Simulation summary

Crystal, Symmetry, System, experiment, Functional, Remark, E_vac − E_VBM [eV]
InGaS2, R3m, "2D slab, 2L", -, PBE0@PBE, doubtful, 6.51
GaAlP2 (11-20) surface, R3m, 7.8 Å thick layer, -, LAK, -, 6.01
MgGeBr6, -, "Sn on the Ge site in a sheet, 1 of 4 replaced", -, HSE06@PBE, -, 8.04
monoclinic AlNbO4 (100) surface, -, 17.4 Å thick layer, -, HSE06@PBE, -, 8.92
4H-SnS2, P63mc, "sheet, 1 layer", "SnS2 (P-3m1): ionisation energy = 6.44 eV (single crystal, 300 K, slight surface contamination, possible band bending, XPS)", PBEsol+D3(BJ), -, 6.83
MgGeTi2O6, -, sheet, -, PBE, doubtful, 6.64
BiSb3Te6, Cm, "sheet, 2 layers", -, r²SCAN+D4, -, 4.79
Ag4SeTe (010) surface, Pc, 8.7 Å thick layer, -, PBEsol+D3(BJ), -, 4.90
CuI, P4/nmm, "2D slab, 3L", CuI (F-43m): ionisation energy = 5.2 eV, LDA, -, 4.79
SiO2, Pna21, "(010) surface, 10.6 Å film", SiO2 (amorphous): ionisation energy = 9.4 eV, PBEsol, -, 8.02
SnGeS4, -, "neutral S vacancy in a sheet, 24 atoms per supercell", -, LAK, doubtful, 6.21
InGaAlAs3 (010) surface, Imm2, 10.4 Å thick layer, -, r²SCAN+D3(BJ), -, 5.19
W2MoS6, Cm, "2D slab, 3L", -, HSE06@PBE, doubtful, 5.40
BN, P-6m2, "2D slab, 1-layer", -, r²SCAN+rVV10, -, 6.04
YSc2N3 (110) surface, I4/mmm, 9.3 Å thick layer, -, HSE06, -, 3.67
GeSiO4 (110) surface, C2221, 15.0 Å thick layer, -, PBEsol, -, 8.31